DFT results

formula	symmetry	system	method	remark	result
3R-MoS2	-	V_S defect, site 3a: 0 0 0.42	HSE06	-	ZPL energy for hole capture by the -1 charge state 0.75 eV; Franck–Condon shift for hole capture at charge -1 0.10 eV; mean energy of the phonons coupled to hole capture by a centre of charge -1 27 meV; emission peak energy for radiative hole capture in charge state -1 0.65 eV; emission linewidth at 300 K for hole capture by the -1 charge state 0.17 eV
K2FeF5·H2O	C2/c	-	r2SCAN + spin-orbit coupling	-	MAE density 0.023 MJ/m³; magnetocrystalline anisotropy energy 0.022 meV per magnetic atom
amorphous Sc0.7La0.3O1.5/single-layer WS2	-	-	r2SCAN with hybrid band edges	a learned potential made the glass; this method failed its lab check	VBO (barrier for holes) 0.416 eV
Y3IrTe2	Immm	-	r2SCAN+rVV10	-	E_above_hull 89 meV atom⁻¹; cohesive energy E_c 5.57 eV/atom; electronic density of states at the Fermi level N(E_F) 0.54 per eV per atom; γ_bare 7.62 mJ/(mol K²); energy of formation including the spin-orbit interaction -1.290 eV/atom
TaPtTe5	Cmcm	-	r2SCAN+rVV10	-	platinum electric field gradient (V_zz) -5.11 ×10²¹ V/m²; Pt-site field-gradient asymmetry parameter 0.23
monoclinic Ga2O3	-	V_O–V_O	HSE06	shallow levels aren't counted	most negative thermodynamically stable charge state 0 e
La2Pd4PtSn3	P-4m2	-	r2SCAN	-	platinum electric field gradient (V_zz) 5.06 ×10²¹ V/m²; Pt-site field-gradient asymmetry parameter 0.00
quadruple perovskite DyCu3Fe4O12	Im-3	at 300 K	r2SCAN+U	-	lattice thermal conductivity 3.1 W/mK; phonon thermal conductivity for a grain size of 100 nm 2.5 W/mK; lattice thermal diffusivity 0.97 mm²/s
CeHf3O8	P1	Gd_Ce defect, growth conditions giving the lowest defect formation energy	r2SCAN with HSE06 band edges	-	E_f(q = 0, E_F = E_VBM) 1.10 eV; E_f(q = -1, E_F = E_VBM) 1.96 eV
BiClTe/WSi2N4 vdW heterojunction	-	-	r2SCAN+rVV10 with HSE06 band edges	this method failed a lab check: barrier for holes	valence band discontinuity ΔE_v (positive if higher in the bottom layer) 0.155 eV
Hf2CoNi6	C2/m	-	r2SCAN + spin-orbit coupling	-	MAE density 0.22 MJ/m³; magnetocrystalline anisotropy energy 0.16 meV per magnetic atom; μ₀H_K 2.4 T; dimensionless magnetic hardness (κ) 2.25; theoretical (BH)_max 11 kJ/m³
Nb3B2(110) [P4/mbm]/NbRh3(110) [Pm-3m] junction	-	-	r2SCAN+rVV10	the work of separation and contact potential missed their lab checks	contact potential difference (CPD) -0.56 eV
W3Te2Se4	P-6m2	p-type conduction	r2SCAN + spin-orbit coupling	The undoped crystal's own electrons and holes change the coefficient by 10 μV/K or more up to 10¹⁸ per cm³ at 600 K and up to 10¹⁹ at 900 K, and the second set's often at heavier doping and lower temperature too. Those values, of which some even have their sign reversed, hang on the gap, and on giving electrons and holes the same relaxation time. r2SCAN usually makes a gap too narrow. HSE06 gives these bands a gap of 0.77 eV	maximum PF/τ at 300 K 2.5 ×10¹⁰ W/(m K² s); maximum PF/τ at 600 K 9.4 ×10¹⁰ W/(m K² s); maximum PF/τ at 900 K 18 ×10¹⁰ W/(m K² s)
Mg7Al22O40	Cm	-	r2SCAN	-	electron polaron mass 1.0 m0
PtF4	Fdd2	-	r2SCAN	-	energy difference ΔE (non-polar reference minus polar structure) 285 meV atom⁻¹
Ba3Hf2O7	I4/mmm	La_Ba defect, Wyckoff 4e, fractional coordinates (0, 0, 0.19), defect formation energy minimized over allowed chemical potentials	r2SCAN with HSE06 band edges	further charges may be stable	E_f(q = +1, E_F = E_VBM) -3.43 eV